Within r²SCAN+U, MnNiO$_{2}$ (Pmmn, orthorhombic) is found to have an atomic volume of 10.0 Å^3/atom.
Sn$_{3}$SeS$_{2}$ (Pnma, orthorhombic) was studied in DFT-HSE06, where its theoretical direct band gap equals 1.45 eV and its theoretical band gap in the presence of spin-orbit coupling equals 1.25 eV.